Calculated properties

Neutral Ga on the Li site (GaLi) (site 2 of 2) in tetragonal Li2InGaTe4 [I-4] (40-atom simulation cell, with respect to the elemental phases) was studied in LDA (remark: doubtful: it includes the strain energy of another functional's geometry), where its energy of formation equals 2.3 eV. A neutral vacant Ga site (VGa) (site 3 of 5) in tetragonal Y3TiGa12 [P4/mmm] (32-atom simulation cell) was studied in r2SCAN, where its mean density of states in a window of roughly ±0.4 eV centred on EF equals 0.390 states/eV per atom.